According to harmonic transition-state theory on RPBE//rev-vdW-DF2, the reaction Mo((CH3)3CN)2(N(CH3)2)2* → Mo(CH3C(CH2)(CH3)N)((CH3)3CN)(N(CH3)2)2* + H* on Mo(110) precovered with 24.0 B per nm² (surface cell area 1.75 nm²) (remark: the search may have missed a lower arrangement of the layer; may be too fast, as any rise to the separated fragments isn't counted) has a base-10 logarithm of the forward reaction rate constant in s⁻¹ at 200 °C of -2.3, a base-10 logarithm of the forward reaction rate constant in s⁻¹ at 300 °C of 0.2, a base-10 logarithm of the forward reaction rate constant in s⁻¹ at 400 °C of 2.0 and a log₁₀ of the surface reaction probability per collision from the gas phase at 300 °C of -15.7.